Simulation summary

CH3CCHCCH on the mixed aluminum/iridium-terminated IrAl (110) surface / r2SCAN+rVV10//rev-vdW-DF2 (remark: the same calculation in rev-vdW-DF2 missed its lab check) / formation energy (against CH4(g) and H2(g)) 5.43 eV
a-In–Ga–Zn–O with cation ratio In:Ga:Zn = 1:1:2, In atom (bonded to 6 O at 2.07 to 2.22 Å), undefected host, quenched structure no. 6 / HSE06 on r2SCAN geometries (remark: such values missed their lab check, which had only other elements; a learned potential made the glass) / quadrupole coupling C_Q of ¹¹⁵In 74 MHz
4H-silicon carbide, O_C-O_C associate, 4H polytype, charge +1, spin 1/2, on the hexagonal site of C and the hexagonal site of C, about C1 symmetry, nucleus: C with 4 Si at 1.85 to 1.90 Å, 4.93 Å from the atom with the most spin / PBEsol on HSE06 geometries (remark: this charge is never the stable one) / isotropic ¹³C hyperfine coupling a 20.5 MHz / axial ¹³C hyperfine coupling b (A∥ = a + 2b) 0.95 MHz / net spin on the atom (in its Voronoi cell) 0.013 electrons
near-interface regular Hf–O bond, a-HfO2 on a-InGa3Zn2O8, 3.0 Å into the amorphous HfO2 from interface 1, total charge 0, reaction: among the atoms of Hf-O + HF, a step that breaks O-Hf, O-H, O-Hf, O-Hf, Hf-O, Hf-O and Hf-F and forms Zn-O, O-Hf, O-Hf, O-Hf, O-Hf, O-Hf, O-H, Hf-F, Hf-O, Hf-F and Hf-O / HSE06 (remark: one path at one site in one model; may include a change elsewhere in the stack; not checked against measurements) / reaction energy (final less initial state) 0.04 eV
hafnium nitride (No. 225), Al diffusion via vacancies, N-substitutional, in a pair with V_N, rich limits at Δμi = 0 or zero vacancy formation energy, whichever is reached first, without other compounds / r2SCAN (remark: this method missed its lab check; diffusion in real samples may be far faster) / activation energy of diffusion with equilibrium vacancies (Hf-rich) 2.45 eV / activation energy of diffusion with equilibrium vacancies (N-rich) 3.34 eV
monoclinic HfO2(010) between Pt(111) electrodes, Pt atom (bonded to 1 O at 2.12 Å and 9 Pt at 2.74 to 2.86 Å; in the electrode's outer plane) in a stack / r2SCAN (remark: one small model of the interface) / Bader charge of Pt (ground state) 0.12 e
(111) face of bare copper, ordered monolayer of the phosphonic acid C6H7O3P (R-PO(OH)2 → RPO3H* + ½ H2, R = phenyl), 3.64 × 10¹⁴ molecules/cm², 1 per cell / rev-vdW-DF2 (remark: this kind of calculation missed its lab check) / monolayer thickness (from the uncoated surface's top atom to the molecules', not counting H) 6.5 Å
Th at the coincidence interface of Ir(111) with bcc Ta(110), areal solute density 1/0.77 nm⁻², commensurate 6:5 surface cells, θ = 19.5°, ε(Ta) = 0.8%, -1.3% / PBEsol (remark: the same calculation in r2SCAN missed its lab check; an idealized interface, with no sites tried inside the Ta; the conductor would break within itself first) / Rice-Wang change in the work of separation per solute atom (negative if embrittling) (solute on the Ta fracture surface) -0.07 eV
Si(111) surface with each topmost Si atom bonded to one H atom, etch step (*Si)GeH2(OH) → *SiH + GeH(OH)(g) (GeH(OH) leaving), A_cell = 1.15 nm² / r2SCAN+rVV10 (remark: its k-points omit Γ, so the gap may be too wide) / highest occupied level of the slab (before the step, relative to vacuum) -5.33 eV / lowest unoccupied level of the slab (before the step, relative to vacuum) -3.90 eV / highest occupied level of the slab (after the step, with any gaseous product gone, relative to vacuum) -5.05 eV
gaseous BaS, name: barium monosulfide / ωB97M-V//ωB97X-D3(BJ) / Ba 6s share of the extra electron's orbital in the relaxed anion 67 % / share of the extra electron's orbital in the relaxed anion that lies outside the free atoms' occupied shells 28 % / root-mean-square radius of the extra electron's orbital in the relaxed anion 3.6 Å
amorphous Al2O3 with 7.2 OH per nm², surface Al atom (bonded to 5 O, and to O of the adsorbate; 1.8 Å below the adsorbate-free surface's top heavy atom) beside intact adsorbed Ti(OMe)4, coverage 0.90 per nm² / r2SCAN on r2SCAN+rVV10 geometries (remark: one small patch, and a learned potential made the glass; the surface is metastable, as it has a lower form) / Bader charge of Al (ground state) 2.52 e / Bader charge of Al (with the core hole, counting its charge) 2.96 e
amorphous In-Ga-Zn oxide (In:Ga:Zn = 1:2:1), Ga atom (bonded to 4 O; 3.38 Å from the defect) at interstitial H (charge +1; as a hydroxyl; nearest metals Zn at 2.4 Å, Zn at 2.5 Å, Zn at 2.7 Å, Ga at 3.1 Å and Ga at 3.1 Å) / HSE06 on r2SCAN geometries (remark: such values missed their lab check; a learned potential made the glass) / quadrupole coupling C_Q of ⁷¹Ga 19.1 MHz
IGZO (No. 10), H_i-V_O associate, ordered-cation cell, O site, neighbours 3 In + 1 Zn, d_avg = 2.12 Å, M = 1 μB (q = +2), M = 0 μB (q = +1), metastable at q = +1 / r2SCAN + one-dimensional multiphonon theory with HSE06 coupling (remark: one charge is never the lowest (negative U); the pair isn't bound at some charges; one vibration describes it poorly; near or past the s-wave limit, so it only shows fast capture; such values missed their lab check badly, and real capture can be far faster) / direct multiphonon capture cross-section at 300 K (electron capture at charge +2) 5.2e-12 cm²
gaseous GaCl2(OSiH3), name: dichloro(siloxo)gallium / ωB97M-V//ωB97X-D3(BJ) / Ga 4s share of the extra electron's orbital in the relaxed anion 36 % / Cl 3p share of the extra electron's orbital in the relaxed anion 24 % / Ga 4p share of the extra electron's orbital in the relaxed anion 24 % / O 2p share of the extra electron's orbital in the relaxed anion 6 % / share of the extra electron's orbital in the relaxed anion that lies outside the free atoms' occupied shells 7 % / root-mean-square radius of the extra electron's orbital in the relaxed anion 2.0 Å
gaseous [SnF4]2 / PBE0-D3(BJ) / dipole moment 0.01 D / HOMO energy -12.26 eV / computed HOMO-LUMO gap 8.09 eV / zero-point energy 46.5 kJ/mol / standard entropy at 298 K 496 J/(mol K) / harmonic wavenumber of the strongest infrared band 518 cm-1
Ti–Ga pair (neutral atoms, isolated), lowest electronic state found, relative to the separated-atom limit / scalar-relativistic ωB97M-V (remark: not checked against measurements) / interaction energy (0.6 Å apart) 632.7 eV / interaction energy (0.7 Å apart) 369.6 eV / interaction energy (0.8 Å apart) 230.8 eV / interaction energy (0.9 Å apart) 148.8 eV / interaction energy (1 Å apart) 96.27 eV / interaction energy (1.1 Å apart) 62.47 eV